{"compound": "Sn₅Rh₆B₂", "space_group": "P-62m, No. 189", "system": "structure optimized with r2SCAN", "method": "HSE06 + Boltzmann transport with a constant relaxation time", "remark": "the same calculation in r2SCAN missed its lab check on Hall coefficients for a constant mean free path", "weak-field ordinary Hall coefficient at 295 K with the magnetic field along the a axis [×10⁻¹⁰ m³/C]": 1.86, "ordinary weak-field Hall coefficient at 295 K with the field along the c axis (negative for electron-like carriers) [×10⁻¹⁰ m³/C]": -2.75, "ordinary Hall effect (OHE) coefficient averaged over orientations at 295 K (weak field, negative for electrons) [×10⁻¹⁰ m³/C]": 0.326}
{"compound": "the reaction AlH* → Al* + H* on Mo(110)", "method": "RPBE//rev-vdW-DF2", "activation energy from the adsorbed reactant [eV]": 0.13}
{"compound": "clean Si₀.₇₅Ge₀.₂₅(001)-(2×1), coherently strained to the Si lattice constant (−1.0%)", "system": "reaction AsH3(g) → AsH2* + H* (dissociative adsorption; AsH2 goes to the Si atom and H to the Ge atom) at the two atoms of one dimer (bare Si and bare Ge), 2.36 nm² supercell", "method": "r2SCAN+rVV10", "remark": "one random arrangement of the alloy", "ZPE correction to the activation barrier, relative to the adsorbed state [eV]": -0.09, "zero-point energy correction to the transition-state energy relative to the separated reactants [eV]": -0.02, "zero-point vibrational contribution to ΔE_ads in the pre-reaction state [eV]": 0.07, "difference in zero-point energy between the product and the separated reactants (product minus reactants) [eV]": 0.06}
{"compound": "rock-salt NbC", "space_group": "Fm-3m", "system": "r2SCAN structure", "method": "PBEsol + Boltzmann transport with a constant mean free path", "remark": "not checked against measurements", "Δρ_⊥/ρ_0 (orbital, averaged over three axes, Bλ = 100 T·nm) [%]": 0.28, "Δρ_⊥/ρ_0 (orbital, averaged over three axes, Bλ = 1000 T·nm) [%]": 11, "orbital Δρ/ρ (B ∥ I, three-axis average, Bℓ = 100 T nm) [%]": 0.096, "orbital Δρ/ρ (B ∥ I, three-axis average, Bℓ = 1000 T nm) [%]": 3.2}
{"compound": "ZnGaInO₄", "space_group": "P2/m, No. 10", "system": "oxygen–indium divacancy (V_O–V_In), In and O sites in an ordered cation arrangement, the In site with 6 O neighbours (mean distance 2.19 Å), the O site with 3 In + 1 Zn (mean distance 2.12 Å), net moment of 2 μB in charge state +1 and 1 μB in charge state 0", "method": "DD-r2SCAN", "remark": "one charge is never the lowest (negative U)", "mass-weighted structural difference ΔQ = (Σ m_i ΔR_i²)^½ between charge states +1 and 0 [amu^½ Å]": 3.61, "maximum atomic displacement between charge states +1 and 0 [Å]": 0.21}
{"compound": "gas-phase reaction [InMe2(OMe)]2 → 2 InMe2(OMe)", "method": "PBE0-D3(BJ)", "remark": "not checked against measurements", "dissociation enthalpy (T = 298 K) [kJ/mol]": 196.2, "ΔS_rxn at 298 K and 1 bar [J/(mol K)]": 200}
{"compound": "breaking of the silicon-silicon bond in Si(OH)₂F-SiH₃ (a molecular model of silicon) by liquid water", "system": "neat H₂O, associative path, 3 added explicit H₂O", "method": "LC-ωPBE-D3(BJ)/SMD//B3LYP-D4", "remark": "this method missed its lab check", "Gibbs free energy barrier at 25 °C (largest rise from the reactants or any preceding minimum) [kJ/mol]": 99.8, "log10 of the per-bond transition state theory rate in s⁻¹ at 25 °C in pure H2O": -4.7}
{"compound": "AlN", "system": "interstitial O atom (Oᵢ), ground-state structure at each charge state q", "method": "HSE06", "remark": "the same atoms are lower as another defect; not checked against measurements", "(0/+) level relative to the valence band maximum [eV]": 1.08, "shift per unit pressure of the (+1/0) defect level measured from the valence band edge, E_T − E_V [meV/GPa]": -8, "pressure coefficient of the energy separation from the (+1/0) level up to the CBM [meV/GPa]": 52}